{"compound": "fluorinated m-HfO2(-111) at a coverage of 18.3 F atoms nm⁻²", "system": "C atom (bonded to H, 2 C and Hf; one of 5 alike) of intact adsorbed HfCp(NMe2)3, adsorbed at an areal density of 0.76/nm²", "method": "r2SCAN on r2SCAN+rVV10 geometries", "remark": "the surface is metastable, as it has a lower form; a bond of the surface opens", "atoms-in-molecules (AIM) charge on C in the ground state [e]": -0.20, "C Bader charge (core-hole state, incl. hole charge) [e]": -1.27, "number of electrons gained by the adsorbate on core-hole formation from Bader analysis, which overestimates the charge transfer": 0.07, "peak-to-peak variation of the initial-state carbon 1s shift among like atoms [eV]": 0.22}
{"compound": "amorphous SiO2 surface with Si-CH3 species at an areal density of 4.1 nm⁻²", "system": "surface C atom (bonded to 2 H, and to N of the adsorbate; 0.9 Å above the adsorbate-free surface's top heavy atom) beside reacted atomic N (turned into CH3N (with CH3 from the slab, on Si)), adsorbed at an areal density of 0.69/nm²", "method": "r2SCAN on r2SCAN+rVV10 geometries", "remark": "one small patch, and a learned potential made the glass; other products may be lower", "atoms-in-molecules (AIM) charge on C in the ground state [e]": 0.34, "C Bader charge (core-hole state, incl. hole charge) [e]": -0.57, "local spin moment m_s(C) in the ground state [μB]": 0.41, "spin moment on the carbon atom in the core-hole final state [μB]": 0.34}
{"compound": "hydroxyl-terminated α-Al2O3(0001) at a bridging OH coverage of 15.3 nm⁻²", "system": "C atom (in C2H6AlO; bonded to 3 H and Al) of the adsorbed product of the step O-AlMe2* + H2O2 → O-AlMe(OMe)* + H2O (earlier: AlMe3 monomer binds at O-H and loses Me as CH4), adsorbed at an areal density of 0.73/nm²", "method": "r2SCAN on r2SCAN+rVV10 geometries", "remark": "the product may have lower forms", "atoms-in-molecules (AIM) charge on C in the ground state [e]": -0.70, "C Bader charge (core-hole state, incl. hole charge) [e]": -1.36, "number of electrons gained by the adsorbate on core-hole formation from Bader analysis, which overestimates the charge transfer": 0.10}
{"compound": "4H-SiC", "system": "phosphorus–chlorine defect pair (P_Si–Cl_C), 4H polytype, charge +2, on the C site with 4 Si at 1.89 Å and the Si site with 4 C at 1.89 to 1.90 Å, atom: C with 1 P at 1.80 Å and 3 Si at 1.91 to 1.92 Å, 1.8 Å from the defect", "method": "r2SCAN meta-GGA", "QTAIM atomic charge of C in the ground state [e]": -2.48, "defect-induced change in the Bader charge on carbon [e]": 0.25}